When Ti₆O (P-31m, #162) is calculated with r2SCAN, the resistivity times mean free path along worst axis is 26.2 ×10⁻¹⁶ Ω m².
We ran r2SCAN on CrAlMgS₄ (Imma, #74) and found that its volume is 19 Å³/atom.
We ran r2SCAN on Pd₄Ti₂HfAs₄ (Pm, #6) and found that its field gradient Vzz (Hf) is -9.42 ×10²¹ V/m², its field gradient's asymmetry (Hf) is 0.13, its quadrupole coupling size (Hf) is 768 MHz and its highest NQR line (Hf) is 164 MHz.
We ran r2SCAN on PtLu₂Si (Amm2, #38) and found that its plasma frequency is 3.29 eV, its rms Fermi velocity is 3.90 ×10⁵ m/s, its resistivity times mean free path is 19.0 ×10⁻¹⁶ Ω m², its lowest plasma frequency is 2.14 eV, its highest plasma frequency is 4.40 eV and its resistivity times mean free path along best axis is 11.4 ×10⁻¹⁶ Ω m².
When Zr₆C₂N (P-31m, #162) is calculated with r2SCAN, the interband ε2 (3 eV) is 12 and the interband ε2 (5 eV) is 8.0.
We ran r2SCAN on Cu₂NiY₂ (C2/m, #12) and found that its reflectance (450 nm) is 55 %, its reflectance (550 nm) is 58 %, its reflectance (633 nm) is 60 % and its reflectance (650 nm) is 61 %.
When Ti2Ta2NbB6 (Cmmm) is calculated with r2SCAN, the unscreened plasma energy of free electrons is 3.75 eV, the least unscreened plasma energy over polarisations is 3.11 eV, the lowest plasmon is 22.60 eV, the sunlight absorbed by an opaque piece is 45 %, the daylight through a 10 nm film is 26 % and the width of hyperbolic range is 0.00 eV.
We ran r2SCAN on Zn₄Au₃Rh₂ (P-3m1, #164) and found that its elastic constant (C11) is 258 GPa, its elastic constant (C12) is 135 GPa, its elastic constant (C13) is 113 GPa, its elastic constant (C33) is 216 GPa, its elastic constant (C44) is 49.9 GPa and its elastic constant (C14) is 28.1 GPa.